1. IGZO (space group P2/m), N-N pair (NO–NO), Ga and Zn ordered in rows, charge +1, Ci but nearly C2h symmetry, local vibrational mode: the 2nd highest of 3 found about its light atoms: RPBE at r2SCAN's lattice (remark: its lab check passed, but had no case like this; the defect has a further local mode, which wasn't calculated) harmonic wavenumber 756 cm-1
2. F occupying the oxygen site in amorphous 10:1:1 In-Ga-Zn oxide, at an O site originally bonded to In at 2.08 Å, Zn at 2.09 Å, In at 2.11 Å, In at 2.52 Å, Fermi level at the conduction band minimum, against ½F2 and ½O2: HISS (remark: a learned potential made the glass; not checked against measurements; one site in one model; may include the glass's own relaxation; the ion has left its site, so it's more like an interstitial near a neutral vacancy) E_f (q = -1) 0.37 eV